Computed values

Crystal & Symmetry & System & Theory & Remark & Result \\
\hline
silicon (space group Fd-3m) with a substitutional vanadium concentration of 1.5×10²¹ atoms/cm³ (3.12 at.%) & - & periodic dopants in charge state q = 0, undoped lattice parameters from r2SCAN, w/o SOC & HSE06 on r²SCAN geometries & not checked against measurements; its carriers are neither clearly free nor bound; the valence band edge is ill-defined & dopant-induced shift ΔE of the lowest-lying sublevel of the minority-spin valence-band edge -0.674 eV; spectral weight of the lowest VBM-derived level (minority spin) 21 %; doping-induced energy shift of the second-lowest VBM sublevel, minority spin 0.203 eV; spectral weight of the second-lowest-energy component of the split valence band maximum in the minority-spin channel 70 % \\
gallium-doped ZrO₂ in the polar Pca2_1 phase, Ga on 6.25% of cation sites with compensating V_O on 1.56% of O sites & - & epitaxially strained to the (111) plane of the polar phase at -1% biaxial strain, in its own lowest-energy orientation, single Zr₃₀Ga₂O₆₃ SQS & DFT-r2SCAN & not checked against measurements; the polar phase is strongly distorted; the best-oriented polar phase is strongly distorted & ΔE relative to the polar Pca2_1 film 0.0 meV per formula unit \\
quartz (SiO₂) & P3₂21, #154 & (Naᵢ + Mg_Si) complex, ground-state configuration in each charge state & HSEsol & not checked against measurements & lowest of the three principal elastic dipole components, charge -1, Fermi level pinned to the VBM (positive = lattice dilation) 2.2 eV; middle of the three eigenvalues of the elastic dipole P, charge state q = -1, Fermi level pinned at the VBM, P > 0 for expansion 4.2 eV; largest eigenvalue of the defect force-dipole tensor at charge -1, with the Fermi level at the valence band edge (positive when the defect expands the lattice) 13.1 eV \\
the reaction AlI3* → AlI2* + I* on Al/Sc-terminated Al3Sc(111) precovered with 2.5 acac per nm² & - & 2.03 nm² cell, acac: acetylacetonate & harmonic transition-state theory on optB88-vdW//rev-vdW-DF2 & the same calculation in rev-vdW-DF2 missed its lab check on clean surfaces' barriers; the layer rearranges into a higher form than its reference, and a lower one may exist; an adsorbed state may be short-lived; may be too fast, as any rise to the separated fragments isn't counted & log₁₀ of the forward rate constant kf (s⁻¹) at 200 °C 11.9; log₁₀ of the forward rate constant kf (s⁻¹) at 300 °C 11.9; log₁₀ of the forward rate constant kf (s⁻¹) at 400 °C 12.0 \\
reaction MoH2Cp2(g) + 5 SiH2I2(g) → MoSi2(s) + 2 cyclo[CH(SiI3)CHCHCHCH](g) + SiI4(g) + 6 H2(g) & - & - & RPBE//rev-vdW-DF2 & this method missed its lab check, putting depositions too far uphill & ΔEel for the reaction -0.96 eV; Gibbs free energy change at 200 °C for gaseous reactants and products each at 1 bar -2.32 eV; Gibbs free energy change at 300 °C for gaseous reactants and products each at 1 bar -2.57 eV; Gibbs free energy change at 400 °C for gaseous reactants and products each at 1 bar -2.84 eV \\
protolytic ligand substitution of RhCl(PF₃)₂(g) with (CH₃)₂NNH₂(g) that produces Rh(CH₃N(CH₃)NH)(PF₃)₂(g) and releases HCl(g) & - & - & ωB97X-D3(BJ) & - & reaction entropy change ΔS at 298 K and a pressure of 1 bar -39.9 J/(mol K); ΣZPE(products) − ΣZPE(reactants) -11.4 kJ/mol \\
TaBr₅ adsorbate on the Al termination of Al₃Ta(110) with an existing CH₃CH(CH₂)CH₃ adlayer (3.6 CH₃CH(CH₂)CH₃ nm⁻²) & - & lateral cell area: 1.4 nm² & rev-vdW-DF2 & a rough estimate, and no saddle; the path's top lies elsewhere & penetration energy of the molecule through the preadsorbed layer vs. gas phase 1.04 eV \\
intermediate in the aqueous cleavage of the Si-O bond of Si(OH)2-O in the ring Si(OH)2O(SiH2O) (a cluster model of strained SiO2) by H2PO4⁻ & - & 3 further explicit waters, etchant at 1 mol/L, associative path; at this point: adduct & B3LYP-D4/C-PCM & - & distance between the central Si and the leaving O 1.870 Å \\